compound & space group & system & functional & work function [eV] \\
\hline
Ni$_5$Ta(100) & C2/m & 15.2 Å thick layer & DFT-PBEsol & 4.78 \\